First-principles data

Formula	Symmetry	System	Functional	Remark	Result
beta-Si₃N₄	-	complex formed by a substitutional C impurity at the Si site and a substitutional Mg impurity at the Si site, charge 0, C1 symmetry, local vibrational mode: the 2nd highest of 4 found about its light atoms	RPBE at r2SCAN's lattice	further local modes may be missing	harmonic wavenumber 1211 cm-1
B1 NbC	-	-	PBEsol + Boltzmann transport with electron-phonon scattering	the same calculation in r2SCAN missed its lab check on Hall coefficients for a constant mean free path	ordinary weak-field Hall coefficient at 295 K (negative if electron-like) -0.545 ×10⁻¹⁰ m³/C; phonon-limited Hall mobility at 295 K 3.0 cm²/(V s)
CsCl-type RhAl(110) / 14.3 O atoms nm⁻² / CsCl-type RhAl(110)	-	from bottom to top, no twist between close-packed directions	r2SCAN meta-GGA	an idealized interface	net Bader charge per area of the O -23.7 e/nm²
wurtzite AlN with Er on 16.7% of the cation sites	-	stress-free, one quasi-random Al40Er8N48 cell	DFT-LDA	the same calculation in r2SCAN+rVV10 missed its lab check	electromechanical coupling kt² 12.0 %
bare W(110)	-	reaction Zr(NMe2)4 → C8H23N4Zr* + H* (by C-H scission; Zr(NMe2)4 = tetrakis(dimethylamido)zirconium) at a full inhibitor layer of (dimethylamino)trimethylsilane (bound by SiMe3(NMe2) → SiC5H14N* + ½ H2; 2.0 per nm²), less one molecule per cell,, 1.48 nm² cell	r2SCAN+rVV10	other bonds change too	reacting C-H distance at the transition state 1.43 Å; reacting H-W distance at the transition state 2.64 Å; reacting C-W distance at the transition state 2.92 Å
gas-phase dissociation FeCpCl(CO)2⁺ → FeCl(CO)2⁺ + Cp	-	-	ωB97M-V//ωB97X-D3(BJ)	not checked against measurements	dissociation energy at 0 K 2.72 eV
amorphous InGaZnO4 of low density (4.75 g/cm³)	-	O atom (bonded to 1 In, 1 Ga and 1 Zn; 3.61 Å from the defect) at an O vacancy holding two H (charge 0; as two H on metals; the missing O was bonded to 1 Ga and 2 Zn; nearest metals Ga at 1.8 Å, Zn at 2.0 Å, Zn at 2.8 Å, In at 2.9 Å and Ga at 3.7 Å)	LAK on r2SCAN geometries	such values missed their lab check; a learned potential made the glass	quadrupole coupling C_Q of ¹⁷O 3.87 MHz
pair of neutral Kr and Ba atoms in vacuum	-	sign convention: + for a positive Ba end, state: lowest found	scalar-relativistic r2SCAN	-	dipole moment (3.75 Å apart) -1.88 D; dipole moment (4 Å apart) -1.53 D
pristine RuAl(110)	-	W atom (in Cl3OW; bonded to O and 3 Cl, and to 2 Ru and Al of the surface) of reacted WOCl4 (split into Cl3OW (on Al and Ru) and Cl (on Al and Ru)), at a coverage of 1.00/nm²	r2SCAN+rVV10	other products may be lower	bond length W-O 1.77 Å; shortest bond length W-Cl 2.29 Å; longest bond length W-Cl 2.87 Å; shortest bond length W-Ru (to the surface) 2.41 Å; longest bond length W-Ru (to the surface) 2.60 Å; bond length W-Al (to the surface) 3.20 Å
GaN	-	complex formed by a substitutional As impurity at the N site and interstitial H, charge -1, atom: As with 4 Ga at 2.26 to 2.30 Å, part of the defect	r2SCAN meta-GGA	-	Bader charge of As (ground state) -0.94 e
reaction H2O* + O* → 2 OH* on N-terminated ε-TaN(10-11)	-	-	harmonic transition-state theory on r2SCAN+rVV10//rev-vdW-DF2	the same calculation in rev-vdW-DF2 missed its lab check on barriers	log10 of the forward rate constant in s⁻¹ (200 °C, per site at unit coverages) 8.7; log10 of the forward rate constant in s⁻¹ (300 °C, per site at unit coverages) 9.3; log10 of the forward rate constant in s⁻¹ (400 °C, per site at unit coverages) 9.8; log10 of the backward rate constant in s⁻¹ (300 °C, per site at unit coverages) 3.2
SiCl₂N(CH₃)₂* → N(CH₃)₂* + SiCl₂* over the Si-terminated (011) facet of PtSi (b < a < c)	-	-	harmonic transition-state theory on rev-vdW-DF2	this method missed its lab check on barriers	log10 of the forward rate constant in s⁻¹ (200 °C) 6.5; log10 of the forward rate constant in s⁻¹ (300 °C) 7.7; log10 of the forward rate constant in s⁻¹ (400 °C) 8.5; log10 of the backward rate constant in s⁻¹ (300 °C, per site at unit coverages) 6.2
surface decomposition of SiClF₃* to SiF₃* + Cl* on the Si termination of tetragonal-phase WSi₂(112)	-	-	r2SCAN+rVV10//rev-vdW-DF2	not checked against measurements	reaction energy (each species adsorbed separately) -1.36 eV
bare Mo(110) surface	-	reaction MoO2Cl2 → MoO2Cl* + Cl* at a full inhibitor layer of methanesulfonic acid (bound by MeSO3H → CH3SO3* + ½ H2; 5.9 per nm²), less one molecule per cell,, 1.54 nm² surface unit cell	optB88-vdW//r2SCAN+rVV10	not checked against measurements; the inhibitors move aside, over an unknown barrier; the reference layer relaxed to a lower form	reaction energy (from the separated reactants to the adsorbed products) -0.75 eV
α-Al₂O₃	-	substitutional C impurity at the Al site, charge +2, spin 1/2, about C1 symmetry, nucleus: O with 3 Al at 1.77 to 1.86 Å, 2.73 Å from the atom with the most spin	PBEsol on HSE06 geometries	-	isotropic ¹⁷O hyperfine coupling a -2.88 MHz; axial ¹⁷O hyperfine coupling b (A∥ = a + 2b) -7.15 MHz; quadrupole coupling eQVzz/h of ¹⁷O 3.58 MHz; net spin on the atom (in its Voronoi cell) 0.045 electrons
bulk MgO	Fm-3m	etch reaction MgO(s) + 2 Hacnac(g) → Mg(acnac)2(g) + H2O(g) (acnac = 4-iminopent-2-en-2-olate)	RPBE//r2SCAN+rVV10	only r2SCAN+rVV10 has a lab check's verdict	overall reaction energy per atom removed 0.34 eV